First-principles data

At the MACE-MPA-0 (machine-learned potential) level, Cu2GeSe3 in Cc, No. 9 (remark: without LO-TO splitting) shows a highest zone-center phonon frequency of 239 cm⁻¹.